{"formula": "ordered Hf0.25Zr0.75O2", "sg": "I-42m, No. 121", "xc": "DFT-r2SCAN", "remark": "doubtful: it includes the strain energy of another functional's geometry", "mixing enthalpy with respect to P42/nmc HfO2 and P42/nmc ZrO2 [meV atom⁻¹]": 0.805}
{"formula": "ordered Hf0.5Zr0.5O2", "sg": "I4_1/a, No. 88", "xc": "PET-OMAD-S (machine-learned potential)", "mixing enthalpy with respect to P42/nmc HfO2 and P42/nmc ZrO2 [meV atom⁻¹]": 0.440}